Simulation summary

W2VTi (P2/m, no. 10)
functional: DFT-PBE
average nearest-neighbor distance at the 14-coordinate Ti site: 2.906 angstrom